Simulation summary

| Compound | Case | Method | Remark | Result |
|---|---|---|---|---|
| bare α-Al2O3(0001) | surface O atom (bonded to 3 Al, and to Ta of the adsorbate; level with the adsorbate-free surface's top heavy atom; one of 3 alike) beside intact adsorbed TaF5, coverage 0.73 per nm² | PBEsol ΔSCF on r²SCAN+rVV10 geometries | its lab check passed, but had no case like this | O 1s BE (vs. E_vac of the adsorbate-free surface, one-point calibration to experiment) 536.50 eV; XPS chemical shift of O 1s from the substrate component 1.03 eV |
| clean TiN(100) surface | O atom (bonded to C, and to Ti of the surface) of intact adsorbed COS, coverage 0.86 per nm² | PBEsol ΔSCF on r²SCAN+rVV10 geometries | its lab check passed, but had no case like this | BE(O 1s) relative to the Fermi edge with single-line experimental calibration 531.35 eV |
| GaN(10-10) with one NH2 on each surface Ga atom and one H on each surface N atom | O atom (bonded to N of the surface) of reacted O3 (split into H2NO (with NH2 from the slab, with no bond to the surface) and O2 (on Ga)), coverage 1.01 per nm² | PBEsol ΔSCF on r²SCAN+rVV10 geometries | its lab check passed, but had no case like this; other products may be lower; less sure, as electrons probably drifted into a level that the hole pulls down | O 1s BE (vs. E_vac of the adsorbate-free surface, one-point calibration to experiment) 536.78 eV |
| α-cristobalite SiO2(101) slab with single (Q3) silanols at a coverage of 4.9 nm⁻² | O atom (in C3H11AlNO3; bonded to O and Al; accepting an H bond from O) of the adsorbed product of the step O-AlH2(NMe3)* + O3 → O-AlH(NMe3)(OOOH)* (earlier: AlH3(NMe3) binds at O-H and loses H as H2), coverage 0.61 per nm² | PBEsol ΔSCF on r²SCAN+rVV10 geometries | its lab check passed, but had no case like this; the product may have lower forms; less sure, as electrons probably drifted into a level that the hole pulls down | O 1s BE (vs. E_vac of the adsorbate-free surface, one-point calibration to experiment) 538.96 eV; XPS chemical shift of O 1s from the substrate component 1.02 eV |
| HfO2(-111) (monoclinic, hydroxylated, 2.3 terminal OH nm⁻² + 2.3 bridging OH nm⁻²) | surface O atom (bonded to Hf, and to W of the adsorbate; 0.2 Å above the adsorbate-free surface's top heavy atom) beside reacted WCl6 (split into Cl5W (on Hf and O) and Cl (on Hf)), coverage 0.76 per nm² | r²SCAN ΔSCF on r²SCAN+rVV10 geometries | its lab check passed, but had no case like this; other products may be lower; less sure, as electrons probably drifted into a level that the hole pulls down | O 1s BE (vs. E_vac of the adsorbate-free surface, one-point calibration to experiment) 536.59 eV; XPS chemical shift of O 1s from the substrate component 1.39 eV; final-state (screening) contribution to the O 1s binding energy shift from the substrate line -0.43 eV |
| pristine copper (110) substrate | O atom (in C6H5CoO; bonded to C) of the adsorbed product of the step CoCp(CO)2 → Co(C5H5)(CO)* + CO*, coverage 0.93 per nm² | RPBE ΔSCF on r²SCAN+rVV10 geometries | its lab check passed, but had no case like this; the product may have lower forms | BE(O 1s) relative to the Fermi edge with single-line experimental calibration 531.20 eV |
| clean β-Si3N4(0001) slab | O atom (in C3H7O; bonded to C, and to Si of the surface) of reacted AlMe2(OiPr) (split into Al (on N), 2 × CH3 (on Si) and C3H7O (on Si)), coverage 0.67 per nm² | HSE06 ΔSCF on r²SCAN+rVV10 geometries | its lab check passed, but had no case like this; the surface is metastable, as it has a lower form; other products may be lower | O 1s BE (vs. E_vac of the adsorbate-free surface, one-point calibration to experiment) 537.38 eV |
| amorphous InGaZnO4 with 6.9 OH per nm² | O atom (in C6H14O2Ti; bonded to C and Ti; one of 2 alike) of the adsorbed product of the step O-H* + O-Ti(OiPr)3* → (O)2Ti(OiPr)2* + iPrOH (earlier: Ti(OiPr)4 binds at O-H and loses OiPr as iPrOH), coverage 0.86 per nm² | PBEsol ΔSCF on r²SCAN+rVV10 geometries | its lab check passed, but had no case like this; one small patch, and a learned potential made the glass; the surface is metastable, as it has a lower form; the product may have lower forms | O 1s BE (vs. E_vac of the adsorbate-free surface, one-point calibration to experiment) 535.84 eV; XPS chemical shift of O 1s from the substrate component 1.20 eV |
| clean anatase TiO2(101) | surface O atom (bonded to 2 Ti, and to Si of the adsorbate; 0.2 Å above the adsorbate-free surface's top heavy atom) beside reacted SiH2I2 (split into H2ISi (on O and Ti) and I (on Ti)), coverage 0.86 per nm² | PBEsol ΔSCF on r²SCAN+rVV10 geometries | its lab check passed, but had no case like this; other products may be lower | O 1s BE (vs. E_vac of the adsorbate-free surface, one-point calibration to experiment) 536.65 eV; XPS chemical shift of O 1s from the substrate component 0.99 eV |
| pristine aluminum (111) substrate | O atom (bonded to 3 Al of the surface) of reacted W(CO)6 (split into C6O5W (on Al) and O (on Al)), coverage 0.91 per nm² | RPBE ΔSCF on r²SCAN+rVV10 geometries | its lab check passed, but had no case like this; other products may be lower | BE(O 1s) relative to the Fermi edge with single-line experimental calibration 530.90 eV |
| OH-terminated bixbyite In2O3(111) with a bridging OH density of 3.4 nm⁻² | O atom (in C2H6InO; bonded to C and In; accepting an H bond from O) of the adsorbed product of the step O-InMe2* + H2O2 → O-InMe(OMe)* + H2O (earlier: InMe3 binds at O-H and loses Me as CH4), coverage 0.56 per nm² | r²SCAN ΔSCF on r²SCAN+rVV10 geometries | its lab check passed, but had no case like this; the product may have lower forms | O 1s BE (vs. E_vac of the adsorbate-free surface, one-point calibration to experiment) 535.35 eV; XPS chemical shift of O 1s from the substrate component 1.48 eV; O 1s CLS in the initial-state approximation, relative to the substrate peak 0.21 eV; final-state (screening) contribution to the O 1s binding energy shift from the substrate line 1.27 eV |
| pristine platinum (111) substrate | O atom (in C12H9Co2O6; bonded to C; O-C 1.14 Å; one of 2 alike) of reacted dicobalt hexacarbonyl tert-butylacetylene (split into C12H9Co2O6 (on Pt) and H (on Pt)), coverage 0.94 per nm² | PBEsol ΔSCF on r²SCAN+rVV10 geometries | its lab check passed, but had no case like this; other products may be lower; a charge-transfer final state, so the main line may lie higher | BE(O 1s) relative to the Fermi edge with single-line experimental calibration 532.51 eV |
| chlorine-passivated Si0.5Ge0.5(100)-2×1 surface (one Cl on each dimer atom) | O atom (in Cl2MoO2; bonded to Mo) of reacted MoO2Cl2 (turned into Cl3MoO2 (with Cl from the slab, on Si)), coverage 0.82 per nm² | HSE06 ΔSCF on r²SCAN+rVV10 geometries | its lab check passed, but had no case like this; one random arrangement of the alloy; other products may be lower; less sure, as electrons probably drifted into a level that the hole pulls down | O 1s BE (vs. E_vac of the adsorbate-free surface, one-point calibration to experiment) 537.08 eV |
| hydroxylated wurtzite ZnO(0001) (5.6 bridging OH/nm²) | O atom (in CHO; bonded to C, and to Zn of the surface) of reacted HCOOH (split into OH (on Zn) and CHO (on O and Zn)), coverage 0.92 per nm² | PBEsol ΔSCF on r²SCAN+rVV10 geometries | the slab has an unscreened polarization field; the slab's own field lowers the top's lines by roughly 0.2 eV against the substrate's; other products may be lower | O 1s BE (vs. E_vac of the adsorbate-free surface, one-point calibration to experiment) 535.57 eV; XPS chemical shift of O 1s from the substrate component 2.04 eV |
| Ru(0001) with one hcp-bound O atom per four top-layer Ru atoms (2×2 periodicity) | surface O atom (bonded to 2 Ru, and to Si of the adsorbate; 0.6 Å above the adsorbate-free surface's top heavy atom) beside reacted SiH2(NEt2)2 (split into C8H20N2Si (on O and Ru) and 2 × H (on Ru)), coverage 0.57 per nm² | RPBE ΔSCF on r²SCAN+rVV10 geometries | its lab check passed, but had no case like this; other products may be lower | BE(O 1s) relative to the Fermi edge with single-line experimental calibration 529.81 eV |
| bare MgO(100) | O atom (bonded to C; O-C 1.15 Å) of intact adsorbed Mo(CO)6, coverage 0.71 per nm² | PBEsol ΔSCF on r²SCAN+rVV10 geometries | its lab check passed, but had no case like this; a bond of the surface opens | O 1s BE (vs. E_vac of the adsorbate-free surface, one-point calibration to experiment) 537.34 eV; XPS chemical shift of O 1s from the substrate component 3.30 eV |